formula, space group, case, method, remark, result
Mn2PAs, Pmn21, -3% biaxial strain in the (001) plane, MACE-MPA-0 (machine-learned potential), -, strain energy per atom 17.38 meV per atom; mean biaxial stress (tension positive) -7.683 GPa
SiGe3, #115, -1% (001) biaxial strain, revPBE, doubtful: it includes the strain energy of another functional's geometry, strain energy per atom 9.009 meV per atom
CsK2, #194, -3% (0001) biaxial strain, PBEsol, doubtful, strain energy per atom 6.901 meV per atom
ScCu2InO4, #12, +1.2% (100) biaxial strain, SevenNet-0 (machine-learned potential), -, strain energy per atom 2.304 meV per atom; mean biaxial stress (tension positive) 2.213 GPa
Zn2SeTe, R3m, +0.5% biaxial strain in the (0001) plane, LDA, -, strain energy per atom 0.476 meV per atom; mean biaxial stress (tension positive) 0.587 GPa
Ba2Sn, #62, +4.5% axial strain in the [001] direction, MACE-MPA-0 (machine-learned potential), -, strain energy per atom 6.021 meV per atom; σ_uniaxial (tensile > 0) 0.975 GPa
Mo2SSe3, #156, applied [1-100]–[11-20] shear of +3%, PET-OMAD-S+D3(BJ) (machine-learned potential), -, strain energy per atom 3.715 meV per atom; shearing stress 2.203 GPa
Heusler MnFe2Si, -, +2.4% axial strain in the [111] direction, MACE-MPA-0 (machine-learned potential), -, strain energy per atom 6.429 meV per atom; σ_uniaxial (tensile > 0) 7.678 GPa